DFT results

Crystal & Space group & System & Method & Remark & Result & experiment \\
\hline
BaPd3Bi2(4 0 -1) slab & #12 & - & r2SCAN & - & vacuum work function 3.01 eV & - \\
YIrSi & Pnma & - & r2SCAN & - & total magnetic moment per atom 0.00 μB/atom & - \\
MgSbO2Cl & P21/m & - & DD-r²SCANH with spin-orbit coupling & - & theoretical band-gap energy 5.23 eV & - \\
nickel oxyhydroxide (NiO(OH)) & #8 & (1 0 1)-oriented surface & r²SCAN+U+rVV10 & may be polar & E_surf 0.84 J m-2 & - \\
LiMnSi2O6 & #15 & - & r²SCAN+U & - & theoretical density 3.39 g/cc; formation energy ΔEcp relative to the most competing phases 23 meV atom⁻¹ & - \\
Mg8Hg3OsS12(0 0 1) slab & #1 & - & r2SCAN & - & E_surf 0.47 J m-2 & - \\
Hf6N(0001) slab & #163 & - & r2SCAN & - & E_surf 2.17 J m-2 & - \\
Ba8Sr7CaBi8In8O48(1 0 -1) slab & #1 & - & r2SCAN & may be polar & E_surf 1.10 J m-2 & - \\
Sc2V4O9 & #165 & - & r2SCAN & - & theoretical density 4.58 g/cc; formation energy ΔEcp relative to the most competing phases 42 meV atom⁻¹; cohesive energy 6.50 eV per atom & - \\
silver niobate (AgNbO3) & #12 & - & r2SCAN & - & theoretical density 5.80 g/cc; formation energy ΔEcp relative to the most competing phases -19 meV atom⁻¹; cohesive energy 5.66 eV per atom & AgNbO3 (perovskite type): density = 6.782 g/cm³ (X-ray cell volume) \\
NaCdAsO4 & #62 & - & r2SCAN & - & formation energy from the elements -1.65 eV per atom & - \\
Hf3BN2 & Cmcm & - & r2SCAN & - & incompressibility 250 GPa & - \\